Compound  Symmetry  Functional  Absorptive part ε_2 of the interband dielectric function averaged from 800 to 2500 nm
La-Ni-Cu compound LaNi2Cu3  P6/mmm  DFT (r2SCAN)  59
thorium rhodium boride Th2RhB10  Pbam  DFT (r2SCAN)  24